DFT results

When Al3 C1 Hf6 N2 [No. 12] is calculated with r2SCAN meta-GGA, the average bond length from N to its 6 closest atoms is 2.245 Å and the average bond length from C to its 6 closest atoms is 2.245 Å.

When Al3 C2 N1 Ti6 [No. 8] is calculated with r2SCAN meta-GGA, the average bond length from N to its 6 closest atoms is 2.077 Å and the average bond length from C to its 6 closest atoms is 2.097 Å.